DFT (PBEsol) gives ScHfRuIr [Imm2] a volume per atom of 16 Å3/atom.
SevenNet-0 (machine-learned potential) gives Cu1 O4 Sr1 [P-1, triclinic] a volume per atom of 14 Å3/atom.